{"compound": "lonsdaleite silicon", "system": "(112̄0) face, 7.6 Å film, hydrogen-capped", "method": "hybrid DFT (HSE06)", "calculated smallest direct gap [eV]": 2.666, "experimental value": "bulk Si (phase not stated): smallest direct gap = 3.4 eV (4.2 K, at the Γ point)"}
{"compound": "AlAs (aluminum arsenide)", "system": "(110) face, 16.2 Å film", "method": "PBE+D4", "calculated smallest direct gap [eV]": 1.631, "experimental value": "bulk AlAs (F-43m): smallest direct gap = 3.0 eV (300 K)"}